Simulation summary

Crystal & System & Method & Remark & Result \\
\hline
reaction Al(CH3)2(Cp)* → Al(CH3)2* + (Cp)* on Al-terminated γ-TiAl(110) & - & harmonic transition-state theory on r2SCAN+rVV10//rev-vdW-DF2 & the same calculation in rev-vdW-DF2 missed its lab check on barriers; only an estimate, as no saddle converged; the slab's lower magnetic state isn't used; further bonds break past the saddle & log10 of the forward rate constant in s⁻¹ (200 °C) 8.9; log10 of the forward rate constant in s⁻¹ (300 °C) 9.6; log10 of the forward rate constant in s⁻¹ (400 °C) 10.0; log10 of the backward rate constant in s⁻¹ (300 °C, per site at unit coverages) 8.1; log10 of the reaction probability per collision from the gas (300 °C) 0.0 \\
dissociation of adsorbed CH2CCH into adsorbed CHCCH and H on Mo(321) & - & harmonic transition-state theory on r2SCAN+rVV10//rev-vdW-DF2 & the same calculation in rev-vdW-DF2 missed its lab check on barriers & log10 of the forward rate constant in s⁻¹ (200 °C) 8.4; log10 of the forward rate constant in s⁻¹ (300 °C) 9.2; log10 of the forward rate constant in s⁻¹ (400 °C) 9.8; log10 of the backward rate constant in s⁻¹ (300 °C, per site at unit coverages) 3.6 \\
the reaction Ru(Me-amd)2* + O* → Ru(CH3NC(CH3)NCH2)(Me-amd)* + OH* on Ru(10-11) & Me-amd: N,N'-dimethylacetamidinate & harmonic transition-state theory on optB88-vdW//rev-vdW-DF2 & the same calculation in rev-vdW-DF2 missed its lab check on barriers & log10 of the forward rate constant in s⁻¹ (200 °C, per site at unit coverages) 0.6; log10 of the forward rate constant in s⁻¹ (300 °C, per site at unit coverages) 2.8; log10 of the forward rate constant in s⁻¹ (400 °C, per site at unit coverages) 4.3; log10 of the backward rate constant in s⁻¹ (300 °C, per site at unit coverages) 4.9 \\
reaction Si(CH3)(OCH(CH2N(CH3)2)(CH3))* → SiOCH(CH2N(CH3)2)(CH3)* + CH3* on Cu(111) & - & harmonic transition-state theory on rev-vdW-DF2 & this method missed its lab check on barriers & log10 of the forward rate constant in s⁻¹ (200 °C) -2.5; log10 of the forward rate constant in s⁻¹ (300 °C) 0.1; log10 of the forward rate constant in s⁻¹ (400 °C) 2.0; log10 of the backward rate constant in s⁻¹ (300 °C, per site at unit coverages) 9.4 \\
surface reaction Ti(NH2)Cl(ads) → Ti(HCl)(NH)(ads) on TiN(100) with N/Ti termination & - & harmonic transition-state theory on RPBE//rev-vdW-DF2 & - & log10 of the forward rate constant in s⁻¹ (200 °C) -15.1; log10 of the forward rate constant in s⁻¹ (300 °C) -9.8; log10 of the forward rate constant in s⁻¹ (400 °C) -6.2; log10 of the backward rate constant in s⁻¹ (300 °C) 12.5 \\
Al(N(CH3)2)3* + TaCl5* → Al(N(CH3)2)3Cl* + TaCl4* on the Al-terminated Al3Ta(110) surface & - & harmonic transition-state theory on optB88-vdW//rev-vdW-DF2 & the same calculation in rev-vdW-DF2 missed its lab check on barriers & log10 of the forward rate constant in s⁻¹ (200 °C, per site at unit coverages) 1.2; log10 of the forward rate constant in s⁻¹ (300 °C, per site at unit coverages) 3.3; log10 of the forward rate constant in s⁻¹ (400 °C, per site at unit coverages) 4.8 \\
cleavage of surface-bound OH into adsorbed H and O atoms on the Ru/Si-terminated (110) facet of RuSi (isostructural with CsCl) & - & harmonic transition-state theory on optB88-vdW//rev-vdW-DF2 & the same calculation in rev-vdW-DF2 missed its lab check on barriers & log10 of the forward rate constant in s⁻¹ (200 °C) -0.4; log10 of the forward rate constant in s⁻¹ (300 °C) 1.8; log10 of the forward rate constant in s⁻¹ (400 °C) 3.4; log10 of the backward rate constant in s⁻¹ (300 °C, per site at unit coverages) 2.2 \\
formation of Ir* and C2H4* from Ir(C2H4)* on Ir(111) precovered with 3.9 × 10¹⁴ I atoms/cm² & cell cross-section 1.03 nm^2 & harmonic transition-state theory on rev-vdW-DF2 & this method missed its lab check on clean surfaces' barriers; DFT didn't follow the whole path & log10 of the forward rate constant in s⁻¹ (200 °C) -0.6; log10 of the forward rate constant in s⁻¹ (300 °C) 1.7; log10 of the forward rate constant in s⁻¹ (400 °C) 3.2; log10 of the backward rate constant in s⁻¹ (300 °C, per site at unit coverages) 6.7 \\